Calculated properties

Q: What does r2SCAN+rVV10//rev-vdW-DF2 give for the Si3H8* → SiH3SiHSiH3* + H* step on a NiSi(111) slab with Ni/Si termination and 0.6 iPr-dad per nm² already adsorbed (1.54 nm² cell, iPr-dad: 1,4-diisopropyl-1,4-diazabutadiene) (remark: not checked against measurements; an adsorbed state may be short-lived)?
A: The Δ_rE for separately adsorbed species is -1.57 eV.

Q: What does HSE06 on r2SCAN geometries give for an O atom (bonded to 2 In, 1 Ga and 1 Zn; 2.77 Å from the defect) at an O vacancy (charge 0; the missing O was bonded to 2 In, 1 Ga and 1 Zn; nearest metals In at 1.9 Å, Ga at 2.2 Å, Zn at 2.4 Å, In at 2.8 Å and Ga at 3.5 Å) in amorphous phase of In-Ga-Zn-O with 2:3:1 cation stoichiometry (remark: such values missed their lab check; a learned potential made the glass)?
A: The ¹⁷O quadrupolar coupling constant C_Q is 3.29 MHz.

Task: estimate the r2SCAN ΔSCF on r2SCAN+rVV10 geometries result for a C atom (in CH3; bonded to 3 H, and to 3 Cu of the surface) of the adsorbed product of the step AlMe3 → AlMe2* + Me* on bare Cu(111) (coverage 1.14 per nm²) (remark: its lab check passed, but had no case like this; the product may have lower forms).
Answer: binding energy of the C 1s photoemission line (zero at the Fermi level, calibrated using one measured line) 283.60 eV

Task: estimate the PBEsol result for the band of the Si-O stretch of OH bonded to Si (one mode per cell) at the reacting site after the step O-H* + InMe3 → O-InMe2* + CH4 on α-cristobalite SiO2(101) with a single-silanol density of 4.9 nm⁻² (1.6 nm² cell) (remark: not checked against measurements; the product may have lower forms; rough, from few k-points).
Answer: per-cell infrared absorption intensity summed over x and y in the surface plane 270 km/mol

Q: What does HSE06 on r2SCAN geometries give for an O atom (bonded to 3 In and 1 Ga; 2.67 Å from the defect) at interstitial H (charge -1; as H on metal; nearest metals In at 2.0 Å, In at 2.0 Å, Ga at 3.0 Å, Ga at 3.2 Å and In at 3.5 Å) in a-In-Ga-O (cation ratio In:Ga = 2:1) (remark: such values missed their lab check; a learned potential made the glass; usually not the lowest form at this charge; includes a lasting rearrangement of the glass)?
A: The ¹⁷O quadrupolar coupling constant C_Q is 4.42 MHz.

Task: estimate the RPBE ΔSCF on r2SCAN+rVV10 geometries result for a C atom (bonded to O and 2 C) of intact adsorbed acetylacetone (enol) on clean (111) surface of platinum (coverage 0.94 per nm²) (remark: not checked against measurements).
Answer: core-level C 1s binding-energy shift (relative to C bonded to O and 2 C in gaseous Hacac, 1.31, 1.38 and 1.49 Å from its heavy neighbours, after adding the adsorbate-free surface's work function) -1.47 eV

Task: estimate the r2SCAN result for P interstitial migration in niobium disilicide (P6_222, #180) (on the way P takes a site of Si and pushes that atom out, at the highest saddle for diffusion along [001], P next to 4 Si and 5 Nb, host Si displaced off the lattice sites) (remark: rough, from a coarse k-mesh).
Answer: trace of the relaxation volume tensor 15.1 Å³

Q: What does r2SCAN+rVV10 give for cation-deficient wurtzite Zn0.67Mg0.33O with 2.08% of cation sites vacant to compensate Zr on 2.08% of cation sites (stress-free, one quasi-random Zn30Mg16ZrO48 cell, uniform polarization reversal through the layered hexagonal structure) (remark: this method missed its lab check; real films switch at far lower fields)?
A: The intrinsic coercive field from the maximum slope of the switching path, forward is 4.9 MV/cm and the intrinsic coercive field for backward switching, from the steepest slope of the energy path is 7.0 MV/cm.

Task: estimate the transition-state theory on CCSD(T)//PBE0-D3(BJ) result for the gas-phase reaction RuCl3 + SiH4 → RuHCl2 + SiH3Cl (remark: not checked against measurements; the program warned about an electronic state; the reactants first form a complex; oxidative addition wasn't searched).
Answer: log10 of the rate per molecule in s⁻¹ at a co-reactant partial pressure of 100 Pa and 200 °C 5.1, log10 of the rate per molecule in s⁻¹ at a co-reactant partial pressure of 100 Pa and 300 °C 4.7 and log10 of the rate per molecule in s⁻¹ at a co-reactant partial pressure of 100 Pa and 400 °C 4.4

Q: What does r2SCAN+rVV10 with HSE06 band edges give for Cu on Ga's site in GaAlSb2 (P-4m2) (an ordered alloy) (remark: this method missed its lab check)?
A: The lowest stable charge state is -2 e.

Task: estimate the HSE06 result for Si-site Cu (CuSi) in beta-silicon carbide (3C polytype, charge +1, spin 1, about C3v symmetry, nucleus: C with 4 Si at 1.89 Å, 4.73 Å from the atom with the most spin, mean of 3 alike).
Answer: ¹³C Fermi contact term a 3.71 MHz, b(¹³C) (where A∥ = a + 2b) 1.62 MHz, spin density integrated over the atom's Voronoi cell 0.027 electrons, spin-up minus spin-down s occupation in the atom's PAW sphere 0.002 electrons and p contribution to the site's PAW-sphere spin magnetisation 0.016 electrons

Task: estimate the HSE06//r2SCAN+rVV10 result for the removal of one surface atom as YBr3(g) on initially bare bixbyite Y2O3(111), after replacing 3.1 O per nm² by 2 Br each (1.94 nm² cell) (remark: not checked against measurements; a rebuilt layer, which a real surface needn't reach; an upper bound).
Answer: ΔE_rem (minimum over sites found, any ligands supplied by the surface) 5.93 eV